DFT results

Calculations on Ti3GeO8 in I-42m with DD-r2SCANH with spin-orbit coupling yield a calculated E_g of 4.36 eV.
Calculations on Hf3AsN in Cmcm with r2SCAN yield a calculated E_g of 0.00 eV.